{"compound": "asymmetric 48.9° grain boundary (1 -4 0)/(-10 -2 7) (Σ51) in bcc Ta", "method": "LAK + Landauer transport", "remark": "the same calculation in r2SCAN missed its lab check; a lower structure may exist; may depend on the cell's size; a form of nearly equal energy has another resistance", "specific resistance [fΩ m²]": 1.26, "mean electron reflection probability (incident from the (1 -4 0) grain) [%]": 68.2, "mean electron reflection probability (incident from the (-10 -2 7) grain) [%]": 67.0, "Landauer conductance per area [×10¹⁵ S/m²]": 0.5384}